First-principles data

Task: estimate the DFT (r2SCAN) result for Cu4AlGa3Te8 (C2).
Answer: mean distance from Ga to its 4 nearest neighbours 2.649 Å and mean distance from Al to its 4 nearest neighbours 2.639 Å

Task: estimate the hybrid DFT (HSE06) result for Rb4AlInGa4 (Imm2).
Answer: mean distance from Ga to its 4 nearest neighbours 2.739 Å